{"compound": "RhCo3Ni2Ga6", "space_group": "I4/mmm", "method": "DFT-r2SCAN", "remark": "doubtful", "C44 [GPa]": 102.8, "Poisson's ratio (Voigt–Reuss–Hill average)": 0.316, "polycrystalline longitudinal elastic wave velocity v_l [km s⁻¹]": 5.462, "S-wave velocity of the polycrystalline material [km s⁻¹]": 2.834, "Debye temperature from elastic constants [K]": 409.9}
{"compound": "Co8RuIr", "space_group": "P3m1", "method": "SevenNet-0 (machine-learned potential)", "C44 [GPa]": 39.03, "Poisson's ratio (Voigt–Reuss–Hill average)": 0.386, "polycrystalline longitudinal elastic wave velocity v_l [km s⁻¹]": 5.299, "S-wave velocity of the polycrystalline material [km s⁻¹]": 2.284, "Debye temperature from elastic constants [K]": 337.7}
{"compound": "La2PdCu", "space_group": "P4/mmm", "method": "PET-OMAD-S (machine-learned potential)", "C44 [GPa]": 10.33, "Poisson's ratio (Voigt–Reuss–Hill average)": 0.422, "polycrystalline longitudinal elastic wave velocity v_l [km s⁻¹]": 3.207, "S-wave velocity of the polycrystalline material [km s⁻¹]": 1.179, "Debye temperature from elastic constants [K]": 139.4}
{"compound": "ScPt5Sb", "space_group": "P4/mmm", "method": "PET-MAD-S 1.6 (machine-learned potential)", "C44 [GPa]": 51.43, "Poisson's ratio (Voigt–Reuss–Hill average)": 0.327, "polycrystalline longitudinal elastic wave velocity v_l [km s⁻¹]": 3.858, "S-wave velocity of the polycrystalline material [km s⁻¹]": 1.955, "Debye temperature from elastic constants [K]": 251.7}
{"compound": "La8AsP3Sb4", "space_group": "I4/mmm", "method": "DFT-HSE06", "C44 [GPa]": 28.39, "Poisson's ratio (Voigt–Reuss–Hill average)": 0.241, "polycrystalline longitudinal elastic wave velocity v_l [km s⁻¹]": 4.483, "S-wave velocity of the polycrystalline material [km s⁻¹]": 2.619, "Debye temperature from elastic constants [K]": 273.6}
{"compound": "La3VSb5", "space_group": "P6_3/mcm", "method": "PET-OMat-S (machine-learned potential)", "C44 [GPa]": 27.60, "Poisson's ratio (Voigt–Reuss–Hill average)": 0.281, "polycrystalline longitudinal elastic wave velocity v_l [km s⁻¹]": 3.664, "S-wave velocity of the polycrystalline material [km s⁻¹]": 2.022, "Debye temperature from elastic constants [K]": 222.2}
{"compound": "TeO3", "space_group": "R-3c", "method": "DFT-r2SCAN", "C44 [GPa]": 186.4, "Poisson's ratio (Voigt–Reuss–Hill average)": 0.116, "polycrystalline longitudinal elastic wave velocity v_l [km s⁻¹]": 6.523, "S-wave velocity of the polycrystalline material [km s⁻¹]": 4.299, "Debye temperature from elastic constants [K]": 621.1}
{"compound": "Ru4CoPtAl6", "space_group": "P4/mmm", "method": "PET-OMat-S (machine-learned potential)", "C44 [GPa]": 108.2, "Poisson's ratio (Voigt–Reuss–Hill average)": 0.283, "polycrystalline longitudinal elastic wave velocity v_l [km s⁻¹]": 6.099, "S-wave velocity of the polycrystalline material [km s⁻¹]": 3.355, "Debye temperature from elastic constants [K]": 468.3}
{"compound": "Nb4Mn2Ir4NiPtAl4", "space_group": "I-42m", "method": "MACE-MPA-0 (machine-learned potential)", "C44 [GPa]": 99.84, "Poisson's ratio (Voigt–Reuss–Hill average)": 0.350, "polycrystalline longitudinal elastic wave velocity v_l [km s⁻¹]": 5.294, "S-wave velocity of the polycrystalline material [km s⁻¹]": 2.540, "Debye temperature from elastic constants [K]": 347.0}
{"compound": "Ta2Ga", "space_group": "I4/mmm", "system": "on the lattice of Ta2Cd", "method": "DFT-PBEsol", "C44 [GPa]": 79.18}
{"compound": "WTaSi4C6", "space_group": "P3m1", "method": "SevenNet-0 (machine-learned potential)", "C44 [GPa]": 65.27, "Poisson's ratio (Voigt–Reuss–Hill average)": 0.329, "polycrystalline longitudinal elastic wave velocity v_l [km s⁻¹]": 6.893, "S-wave velocity of the polycrystalline material [km s⁻¹]": 3.480, "Debye temperature from elastic constants [K]": 515.9}
{"compound": "RbKNaAs", "space_group": "P6_3mc", "method": "SOGGA", "C44 [GPa]": 9.20, "Poisson's ratio (Voigt–Reuss–Hill average)": 0.244, "polycrystalline longitudinal elastic wave velocity v_l [km s⁻¹]": 3.235, "S-wave velocity of the polycrystalline material [km s⁻¹]": 1.882, "Debye temperature from elastic constants [K]": 193.2}
{"compound": "In6GaP7", "space_group": "R3", "method": "MACE-MPA-0 (machine-learned potential)", "C44 [GPa]": 26.43, "Poisson's ratio (Voigt–Reuss–Hill average)": 0.311, "empirically estimated Vickers hardness [GPa]": 4.551, "polycrystalline longitudinal elastic wave velocity v_l [km s⁻¹]": 4.956, "S-wave velocity of the polycrystalline material [km s⁻¹]": 2.594, "Debye temperature from elastic constants [K]": 292.2}
{"compound": "LuCuNiGe2", "space_group": "I-4m2", "method": "MACE-MPA-0 (machine-learned potential)", "C44 [GPa]": 53.76, "Poisson's ratio (Voigt–Reuss–Hill average)": 0.331, "polycrystalline longitudinal elastic wave velocity v_l [km s⁻¹]": 4.471, "S-wave velocity of the polycrystalline material [km s⁻¹]": 2.246, "Debye temperature from elastic constants [K]": 296.9}
{"compound": "SrNi2O6", "space_group": "P-31m", "system": "constrained to the SrPt2O6 lattice", "method": "PET-OMat-S (machine-learned potential)", "C44 [GPa]": 37.20, "Poisson's ratio (Voigt–Reuss–Hill average)": 0.212, "polycrystalline longitudinal elastic wave velocity v_l [km s⁻¹]": 4.317, "S-wave velocity of the polycrystalline material [km s⁻¹]": 2.609, "Debye temperature from elastic constants [K]": 351.3}
{"compound": "MgCdZn4O6", "space_group": "P3m1", "method": "SevenNet-l3i5 (machine-learned potential)", "C44 [GPa]": 26.96, "Poisson's ratio (Voigt–Reuss–Hill average)": 0.372, "polycrystalline longitudinal elastic wave velocity v_l [km s⁻¹]": 5.658, "S-wave velocity of the polycrystalline material [km s⁻¹]": 2.556, "Debye temperature from elastic constants [K]": 364.3}